RPBE predicts that Co₃Cu (Pm-3m) has a DOS within ~0.4 eV of EF of 1.144 states/eV per atom, a spin polarization P close to the Fermi level of -73.57 %, a largest atomic spin magnetic moment of 1.756 Bohr magnetons and a ΔH_mix from the Fm-3m end members Co and Cu of 108.0 meV atom⁻¹.